| crystal | system | functional | ionization potential [eV] |
|---|---|---|---|
| BiSbTe₃ | 2D slab | GGA-PBEsol | 5.2 |
| BN | sheet | rev-vdW-DF2 | 6.0 |